Calculated properties

Compound, Space group, Case, Theory, Remark, Cell spin magnetic moment [μB], Largest on-site spin moment [μB]
Ba₂F₂BrCl, "P4mm, no. 99", "substitutional O impurity at the Cl site, 1 in 4", PBE+D3(BJ), -, 1, 0.976
GaAl3O6, R3, "Pb substituting for Ga, 1 in 4", DFT-PBEsol, -, 0.977, 0.265
MgCo2S4, Fd-3m, "P substituting for S, 1 in 16", DFT (LDA), doubtful, 0.406, 0.080
Sr₂TiSnO₆, "I4/m, no. 87", "substitutional vanadium impurity at the Ti site, 1 in 4", DFT-PBE, -, 1, 0.914
AgGaTe₂, "I4̄2d, no. 122", "substitutional Pb impurity at the Ga site, 1 in 8", r2SCAN+rVV10, doubtful, 0.500, 0.046
CdSbS₂Br, "C2/m, no. 12", "neutral Sb-site vacancy, 30-atom cell", DFT-PBEsol, "doubtful: the moment doesn't fit the electron count, so bands are partly filled on this k-mesh", 0.840, 0.057
Cd2Zn3S4Se, R3m, "As substituting for S (site 1 of 4), 25% As", AM05, doubtful, 0.184, 0.075
CaSeO4, I41/a, "N substituting for O, 1 in 16", r2SCAN+D3(BJ), -, 1, 0.567